Calculated properties

Task: estimate the HSE06 result for oxygen vacancy (V_O) close to the interface between amorphous SiO2 and amorphous InGaZnO4 (model 2) (0.5 Å into the amorphous InGaZnO4 from interface 1, total charge +2, reaction: H in the O vacancy + H on a nearby anion → the vacancy + H2) (remark: one path at one site in one model; an end point may not be fully relaxed; not checked against measurements).
Answer: reverse barrier 0.77 eV

Q: What does r²SCAN ΔSCF on r²SCAN+rVV10 geometries give for a C atom (in a molecule with no bond to the surface; bonded to 3 H and C) of intact adsorbed EtCOOH on α-cristobalite SiO2(101) with 4.9 Q³ silanols/nm² (areal coverage of 0.61 per square nanometer) (remark: its lab check passed, but had no case like this)?
A: The core-level C 1s binding energy (from the vacuum level of the adsorbate-free surface, calibrated to one measured line) is 290.62 eV.

Task: estimate the HSE06 result for a twofold-coordinated N with a dangling bond (bonded to two Si) near the Si4O5N2/Si(001) interface (4.6 Å into the amorphous Si4O5N2 from interface 2, total charge 0, reaction: N-H + H′2 → N-H′ + HH′) (remark: one path at one site in one model; not checked against measurements).
Answer: energy of the transition state relative to the neutral passivated site alone and H2 in the gas 3.26 eV and energy of the final state relative to the neutral passivated site alone and H2 in the gas 0.13 eV

Q: What does ωB97X-D3(BJ) give for gaseous LaCl3(AsH3) (name: (arsine)trichlorolanthanum)?
A: The zero-point energy is 0.748 eV and the highest harmonic wavenumber is 2353 cm-1.

Task: estimate the r²SCAN-D4//ωB97X-D3(BJ) result for the gas-phase dissociation GaHMe2 → GaMe2 + H (remark: not checked against measurements).
Answer: bond dissociation energy at 0 K 3.31 eV

Q: What does PBE0-D3(BJ)//ωB97X-D3(BJ) give for gaseous PdH2 (name: palladium dihydride) (remark: the singlet is spin-contaminated, so the true gap may differ much; a species has a lower, rearranged form)?
A: The electronic energy of the singlet relative to the triplet is 0.44 eV.

Task: estimate the PBEsol ΔSCF on r²SCAN+rVV10 geometries result for a C atom (in C2H5; bonded to 3 H and C, and to W of the surface) of reacted EtI (split into C2H5 (on W) and I (on W)) on bare W(110) (coverage 0.88 per nm²) (remark: not checked against measurements; other products may be lower).
Answer: core-level C 1s binding-energy shift (relative to C bonded to 3 H and C in gaseous EtI, after adding the adsorbate-free surface's work function) -0.99 eV

Task: estimate the r²SCAN+rVV10 result for CF2/GaN(0001) with OH and H2O on the top-layer Ga atoms in a 3:1 ratio (not dissociated, surface concentration 0.95E14 cm-2) (remark: the slab has an unscreened polarization field; the surface is metastable, as it has a lower form; at best metastable, as a reacted form is lower in r2SCAN+rVV10).
Answer: net Bader charge on the adsorbate -0.16 e and vacuum level shift on adsorption 0.54 eV

Task: estimate the r2SCAN result for an O atom (bonded to 1 In and 2 Ga at 1.84 to 2.09 Å) in non-crystalline In-Ga oxide of metal composition In:Ga = 1:5 (pristine, quenched model 1) (remark: such values missed their lab check; a learned potential made the glass).
Answer: quadrupole coupling C_Q of ¹⁷O 5.11 MHz and field-gradient asymmetry η 0.44

Task: estimate the r2SCAN result for an O atom (bonded to 3 Ga; 2.50 Å from the defect) at an O vacancy holding one H (charge -1; as H on metal; the missing O was bonded to 1 Ga and 2 Zn; nearest metals Ga at 1.7 Å, Zn at 1.9 Å, Zn at 2.1 Å, Ga at 3.2 Å and Ga at 3.6 Å) in glassy InGaZnO4 (remark: not checked against measurements; a learned potential made the glass; it may ionize in a larger cell; metals trap two of the electrons, and in HSE06 such forms are almost never as stable as charge +1; without the cell's charged background, about 0.2 eV higher per unit of positive charge; with the core hole its sign may differ).
Answer: initial-state O 1s binding-energy shift (relative to its element's mean in the defect-free film) 0.34 eV and initial-state O 1s binding-energy shift (relative to the same atom without the defect) 0.04 eV

Q: What does PBEsol give for indium(III) arsenide (InAs) (remark: the host's gap nearly or wholly closes in this functional)?
A: The on-site force constant of As (in any direction) is 9.1 eV/Å².

Q: What does HSE06 give for lutetium and niobium co-doped ZrO2, monoclinic P21/c polymorph, 3.12% and 3.12% of cation sites respectively (stress-free, Zr30LuNbO64 SQS supercell, one configuration)?
A: The mean static permittivity (at fixed strain) is 19.6, the lowest principal static permittivity (at fixed strain) is 16.3, the middle principal static permittivity (at fixed strain) is 20.3 and the highest principal static permittivity (at fixed strain) is 22.1.